Simulation summary

Formula  Case  Method  Remark  Result
clean Si(001)-2×1 with rebonded SB steps  reaction AsH3(g) → AsH2* + H* (dissociative adsorption) at the two atoms of the upper terrace's last dimer (bare Si and bare Si), 4.73 nm² cell  rev-vdW-DF2//r²SCAN+rVV10  r2SCAN+rVV10 missed its lab check on barriers; the steps were kept buckled, though a level form with spins is lower in some methods  activation energy from the adsorbed state 0.52 eV; relative energy of the transition state (zero = separated reactants) -0.17 eV; backward reaction barrier 1.99 eV
α-cristobalite SiO2(101) surface with 4.9 single silanols/nm²  etch step (*O)3ZrF + HCl(g) → (*O)2ZrClF···*OH (HCl adding across the Zr-O back bond; Zr in place of the reacting Si atom), simulation cell of 1.63 nm²  RPBE//r²SCAN+rVV10  r2SCAN+rVV10 missed its lab check on barriers; a lower adsorbed state, with the proton already passed, may exist  activation energy from the adsorbed state 0.27 eV